When RuO on Ru(0001) with 3.9 preadsorbed C atoms per nm² (slab cell with a surface area of 1.02 nm²) is calculated with rev-vdW-DF2 (remark: the search may have missed a lower arrangement of the layer), the shortest Ru(adsorbate)–Ru(surface) bond length is 2.48 angstrom and the Ru–O bond distance in the adsorbate is 1.68 angstrom.